Calculated properties

Task: estimate the SevenNet-0 (machine-learned potential) result for Cl_S (site 1 of 3) in Ti3InS6 (space group P-3m1, no. 164) (1 out of 24) (remark: doubtful: it includes the strain energy of another functional's geometry).
Answer: substitution energy E_sub -0.50 eV